First-principles data

## Zr2TiSnS8 in P2/m
PBE+D3(BJ) results
volume: 21.1 Å3/atom

## orthorhombic In$_{3}$GaTe$_{2}$Se$_{2}$ in F222, orthorhombic
PBE results
volume: 30.4 Å3/atom